Q: What does PBE+D4 give for Cd2ZnCl6 (P-3m1) (+1.5% uniaxial strain along [11-20])?
A: The average electron effective mass is 0.37 m_0.

Task: estimate the GGA-PBE result for cerussite (PbCO3) (Pnma) (+2% biaxial strain in the (001) plane, other dimensions held).
Answer: average electron effective mass 0.68 m_0

Q: What does r2SCAN meta-GGA give for GaIn$_2$BN$_4$ (No. 6)?
A: The average electron effective mass is 0.17 m_0.

Task: estimate the GGA-PBE result for the rubidium gold sulfide RbAu$_3$S$_2$ (No. 12).
Answer: average electron effective mass 0.37 m_0

Q: What does DFT-LDA give for GeSi$_5$C$_6$ (No. 156) (constrained to the PbSi$_5$C$_6$ lattice)?
A: The average electron effective mass is 0.46 m_0.

Task: estimate the DFT-LDA result for the tantalum niobium oxide TaNbO$_5$ (No. 31) (+3% isotropic strain within the (001) plane).
Answer: average electron effective mass 0.64 m_0

Q: What does GGA-PBEsol give for Zn$_7$S$_6$Se (No. 44) (-1.5% isotropic strain within the (001) plane)?
A: The average electron effective mass is 0.16 m_0.

Task: estimate the revPBE+D3 result for the cadmium zinc telluride CdZn$_2$Te$_3$ (No. 20) (+0.75% isotropic strain within the (100) plane).
Answer: average electron effective mass 0.09 m_0

Q: What does GGA-PBEsol give for Sr2LaRuO6 (#148) (remark: not the ground state; doubtful: the gap is so narrow that the bands may be inverted)?
A: The average electron effective mass is 0.76 m_0.

Q: What does GGA-PBE give for Mg$_4$S$_2$SeTe (No. 65)?
A: The average electron effective mass is 0.26 m_0.

Task: estimate the r2SCAN meta-GGA result for the magnesium cadmium oxide MgCd$_4$O$_5$ (No. 160).
Answer: average electron effective mass 0.10 m_0

Q: What does GGA-PBE give for GeZr$_2$O$_6$ (No. 21)?
A: The average electron effective mass is 0.70 m_0.

Q: What does DFT-LDA give for the indium gallium telluride InGa$_5$Te$_6$ (No. 8) (remark: doubtful: the gap is so narrow that the bands may be inverted)?
A: The average electron effective mass is 0.25 m_0.

Task: estimate the GGA-PBE result for Mg4SSeTe2 (Pm, no. 6).
Answer: average electron effective mass 0.21 m_0

Task: estimate the GGA-PBE result for NaSnP (P63mc) (+1% biaxial strain in the (10-10) plane).
Answer: average electron effective mass 0.28 m_0

Q: What does TPSS give for the hafnium zirconium oxide HfZrO$_4$ (No. 88) (+1% isotropic strain within the (001) plane)?
A: The average electron effective mass is 0.83 m_0.

Q: What does GGA-PBEsol give for the sodium barium lutetium selenide Na$_3$BaLuSe$_4$ (No. 215) (+1.5% [001] uniaxial strain, lateral dimensions fixed)?
A: The average electron effective mass is 0.30 m_0.

Task: estimate the GGA-PBEsol result for Zr$_3$Si$_3$N$_8$ (No. 146) (+2.4% isotropic strain within the (0001) plane).
Answer: average electron effective mass 0.90 m_0

Task: estimate the GLLB-SC result for Mo$_4$Te$_3$S$_5$ (No. 8) ((100) in-plane biaxial strain of -1.5%, no out-of-plane cell relaxation).
Answer: average electron effective mass 0.54 m_0

Q: What does r2SCAN+rVV10 give for SnPtS4 (P-3m1)?
A: The average electron effective mass is 0.45 m_0.

Task: estimate the GGA-PBE result for α-Ge$_3$N$_4$ ((0001) in-plane biaxial strain of +4.5%, no out-of-plane cell relaxation).
Answer: average electron effective mass 0.20 m_0

Experiment gives unstrained ZnO (P63mc) an electron mass of 0.28 m_e (density-of-states).
Q: What does vdW-DF-cx give for body-centered tetragonal ZnO (+2% isotropic strain within the (001) plane)?
A: The average electron effective mass is 0.16 m_0.

Task: estimate the GGA-PBE result for YbMg$_2$SbBi (No. 156) (-0.75% [0001] uniaxial strain).
Answer: average electron effective mass 0.25 m_0

Q: What does SCAN give for Li2BaTa2O7 (I4/mmm) (+1.5% uniaxial strain along [110], other dimensions held)?
A: The average electron effective mass is 0.45 m_0.

Q: What does GGA-PBEsol give for the indium gallium oxide InGa$_3$O$_6$ (No. 146)?
A: The average electron effective mass is 0.20 m_0.

Q: What does vdW-DF2 give for MgZnSi$_2$N$_4$ (No. 7) (+1.2% [010] uniaxial strain)?
A: The average electron effective mass is 0.34 m_0.

Task: estimate the PBE+D4 result for the lanthanum lutetium aluminum oxide LaLuAl$_2$O$_6$ (No. 121) (+2% isotropic strain within the (001) plane).
Answer: average electron effective mass 0.69 m_0

Q: What does PBE+D4 give for the indium aluminum gallium phosphide In$_3$AlGa$_2$P$_6$ (No. 157) ((0001) in-plane biaxial strain of +2%, no out-of-plane cell relaxation)?
A: The average electron effective mass is 0.12 m_0.

Task: estimate the GGA-PBEsol result for CsGeI$_3$ (No. 127).
Answer: average electron effective mass 0.11 m_0

Task: estimate the GGA-PBEsol result for the yttrium scandium gallium nitride YScGaN$_3$ (No. 44) (-1.5% isotropic strain within the (001) plane).
Answer: average electron effective mass 0.34 m_0

Q: What does r2SCAN meta-GGA give for Rb2PdC2 (P-3m1) (on the lattice of K2PdC2)?
A: The average electron effective mass is 0.46 m_0.

Task: estimate the MS2 result for a two-dimensional (2D) nanosheet of hafnium sulfide HfS$_2$ (in-plane ε$_{xx}$ = ε$_{yy}$ = +1.5%).
Answer: average electron effective mass 0.48 m_0